DFT results

[HSE06] C3 Cr1 Mo1 W1 (P-6): lowest q = 0 optical phonon frequency ν_opt (minus sign if imaginary) = 233.1 cm^-1
[PBEsol] Mo3 Pt1 Rh2 (P-6m2): lowest q = 0 optical phonon frequency ν_opt (minus sign if imaginary) = 71.24 cm^-1
[PET-OMAD-S (machine-learned potential)] Ru1 V5 (Cmmm), +1.5% (100) biaxial strain, out-of-plane dimension fixed: lowest q = 0 optical phonon frequency ν_opt (minus sign if imaginary) = 201.6 cm^-1
[PBEsol] inverse Heusler Fe2CoSi, +1.5% (001) biaxial strain, out-of-plane dimension fixed: lowest q = 0 optical phonon frequency ν_opt (minus sign if imaginary) = 249.6 cm^-1